Calculated properties

crystal, space group, system, theory, surface formation energy [J m-2]
InGaAlAs3, P3m1, "(11-20) surface, 8.2 Å film", DFT (PBEsol), 0.62